Calculated properties

Crystal	Space group	System	Theory	Result
AsF4	P1	at 4.5 GPa	rVV10	d_max from As to its first coordination shell 2.074 Å; relative change in volume ΔV/V0 -16.34 %
In4AlPAs4	Imm2	+3% axial strain in the [100] direction	hybrid DFT (HSE06)	d_max from As to its first coordination shell 2.656 Å; average lateral strain -0.805 %
AsSBr	P-1	at 6 GPa	rVV10	d_max from As to its first coordination shell 2.838 Å; relative change in volume ΔV/V0 -14.11 %
InGa3Sb3As	Pmm2	+1.5% axial strain in the [100] direction	DFT (r2SCAN)	d_max from As to its first coordination shell 2.567 Å; average lateral strain -0.369 %